Calculated properties

HSE06 on r²SCAN geometries predicts that the recoil ejection of Br from the surface of initially bare Si(100), with buckled dimers (p(2×2)), then modified (added Br: 5.1 per nm²) (kick along the outward normal to the Br atom, which has 1 Br-Si bond to the surface and is outermost, 1.18 nm² cell at 0 K) (remark: the same calculation in r2SCAN missed its lab check on differences between elements' cohesive energies) has a frozen-atom removal energy (to take neutral Br far away with every atom frozen) of 3.50 eV.
HSE06 on r²SCAN geometries gives the recoil ejection of H2O from the surface of rearranged form of amorphous Al2O3 with OH, then modified (added HF: 5.4 per nm²) (kick along the outward normal to the group H2O as a whole, which has no covalent bonds to the surface and whose O lies 0.96 Å below the highest atom, 1.11 nm² cell at 0 K) (remark: not checked against measurements; a learned potential made the glass) a frozen-atom removal energy (to take neutral H2O far away with every atom frozen) of 1.10 eV.
DFT-r2SCAN gives the recoil ejection of HfF from the surface of initially bare monoclinic HfO2(-111), then modified (added HF: 0.8 per nm²) (kick along the outward normal to the group HfF as a whole with ligands that it shared with its neighbours, which has 6 Hf-O and 1 F-Hf bonds to the surface and whose Hf lies 1.71 Å below the highest atom, 1.31 nm² cell at 0 K) (remark: not checked against measurements) a frozen-atom removal energy (to take neutral HfF far away with every atom frozen) of 22.57 eV.
DFT-r2SCAN predicts that the recoil ejection of Si from the surface of H-capped Si0.5Ge0.5(100)-(2×1) surface (one H per dimer atom) in which 6.5 H per nm² have been exchanged for F (kick along the outward normal to the Si atom and not to its ligands, which has 3 Si-F and 1 Si-Ge bonds to the surface or its ligands and lies 0.98 Å below the highest atom, 1.22 nm² cell at 0 K) (remark: not checked against measurements) has a frozen-atom removal energy (to take neutral Si far away with every atom frozen) of 18.04 eV.
r²SCAN+rVV10 on r²SCAN geometries predicts that the recoil ejection of Cu from the surface of Cu(100), with half a layer of Cl in fourfold hollows (c(2×2)) (kick along the outward normal to the Cu atom, which has 8 Cu-Cu and 2 Cu-Cl bonds to the surface and lies 1.66 Å below the highest atom, 1.01 nm² cell at 0 K) (remark: the same calculation in r2SCAN missed its lab check on differences between elements' cohesive energies) has a frozen-atom removal energy (to take neutral Cu far away with every atom frozen) of 4.39 eV.
DFT-r2SCAN predicts that the recoil ejection of AlF from the surface of initially bare Al(111), then modified (added F: 1.2 per nm²) (kick along the outward normal to the group AlF as a whole, which has 6 Al-Al bonds to the surface and whose Al lies 1.69 Å below the highest atom, 0.83 nm² cell at 0 K) (remark: this method missed its lab check on differences between elements' cohesive energies) has a frozen-atom removal energy (to take neutral AlF far away with every atom frozen) of 2.30 eV.
DFT-r2SCAN predicts that the recoil ejection of F from the surface of initially bare TiN(100), with N replaced by 3 F at 2.8 per nm² (kick along the outward normal to the F atom, which has 4 F-Ti bonds to the surface and lies 2.13 Å below the highest atom, 0.71 nm² cell at 0 K) (remark: not checked against measurements) has a frozen-atom removal energy (to take neutral F far away with every atom frozen) of 6.17 eV.
RPBE on r²SCAN geometries gives the recoil ejection of H3O from the surface of SiO2(101) (α-cristobalite) with 4.9 single silanols/nm², post-modified with 2.5 HCl/nm² (kick along the outward normal to the group H3O as a whole, which has no covalent bonds to the surface and whose O lies 0.99 Å below the highest atom, 1.63 nm² cell at 0 K) (remark: not checked against measurements; it's an ion on the surface but leaves neutral, so this includes moving an electron) a frozen-atom removal energy (to take neutral H3O far away with every atom frozen) of 5.60 eV.
DFT-r2SCAN predicts that the recoil ejection of GaBr from the surface of reconstructed a-InGaZnO4 surface with OH, where Br has displaced OH at 5.2 per square nanometre (kick along the outward normal to the group GaBr as a whole with ligands that it shared with its neighbours, which has 4 Ga-O and 1 Br-In bonds to the surface and whose Ga lies 2.33 Å below the highest atom, 1.16 nm² cell at 0 K) (remark: not checked against measurements; a learned potential made the glass) has a frozen-atom removal energy (to take neutral GaBr far away with every atom frozen) of 9.45 eV.
r²SCAN+rVV10 on r²SCAN geometries gives the recoil ejection of F from the surface of initially bare cubic TaN(100), then modified (added F: 1.3 per nm²) (kick along the outward normal to the F atom, which has 1 F-Ta bond to the surface and is outermost, 0.77 nm² cell at 0 K) (remark: not checked against measurements) a frozen-atom removal energy (to take neutral F far away with every atom frozen) of 6.24 eV.
RPBE on r²SCAN geometries gives the recoil ejection of N from the surface of (0001) surface of β-Si3N4 bearing 6.0 Cl and 6.0 NH per nm² (kick along the outward normal to the N atom, which has 3 N-Si bonds to the surface and lies 1.73 Å below the highest atom, 1.50 nm² cell at 0 K) (remark: not checked against measurements) a frozen-atom removal energy (to take neutral N far away with every atom frozen) of 10.20 eV.
RPBE on r²SCAN geometries predicts that the recoil ejection of WCl2 from the surface of initially clean W(110) with 7.1 Cl atoms added per nm² (kick along the outward normal to the group WCl2 as a whole with ligands that it shared with its neighbours, which has 10 W-W and 4 Cl-W bonds to the surface and whose W lies 1.93 Å below the highest atom, 0.85 nm² cell at 0 K) (remark: the same calculation in r2SCAN missed its lab check on differences between elements' cohesive energies) has a frozen-atom removal energy (to take neutral WCl2 far away with every atom frozen) of 10.63 eV.
r²SCAN+rVV10 on r²SCAN geometries predicts that the recoil ejection of H from the surface of Ge(100)-(2×1), with one OH and one H on each dimer, and every OH on the same side of the row (kick along the outward normal to the H atom, which has 1 H-O bond to the surface and is outermost, 1.28 nm² cell at 0 K) (remark: the same calculation in r2SCAN missed its lab check on differences between elements' cohesive energies) has a frozen-atom removal energy (to take neutral H far away with every atom frozen) of 4.79 eV.